DFT results

## In3Ga3P4Sb2 (P3m1, #156)
PET-OMat-S (machine-learned potential) results
remark: without LO-TO splitting
highest Γ-point phonon frequency: 337 cm⁻¹